Task: estimate the PET-OMat-S (machine-learned potential) result for Co3Pd (P-6m2).
Answer: cell volume per atom 12 Å3/atom

Task: estimate the GGA-PBEsol result for BaLa2O4 (Cmcm) (+1.5% uniaxial strain along [100], other dimensions held) (remark: doubtful).
Answer: hole conductivity effective mass (directional harmonic mean) 1.763 m_0

Task: estimate the OFR2 result for C26H26Br2N2S3 (P-1) (remark: doubtful: it includes the strain energy of another functional's geometry).
Answer: formation energy from the elements 0.0 eV per atom

Q: What does r²SCAN+D3(BJ) give for La2AuCu (Pmc21)?
A: The cell volume per atom is 26 Å3/atom.

Q: What does GGA-PBEsol give for InGaPSb (P-4m2)?
A: The calculated band-gap energy is 0.0 eV.

Task: estimate the GFN1-xTB (tight binding) result for CoPtNi6Si8 (Pm) (-1% biaxial strain in the (001) plane) (remark: doubtful: it relaxed to a cell whose proportions differ from the given one's by over 8%).
Answer: cell volume per atom 14 Å3/atom

Task: estimate the rev-vdW-DF2 result for CoNiCl6 (P-31m) (+2% uniaxial strain along [0001]) (remark: doubtful: the average over energy may be far from the value at the Fermi level itself, and can even change the other way).
Answer: electronic DOS in a window of about ±0.2 eV centered on the Fermi energy 0.497 states/eV per atom

Q: What does r²SCAN give for Pb5MgSe6 (C2/m)?
A: The formation energy from the elements is -0.8 eV per atom.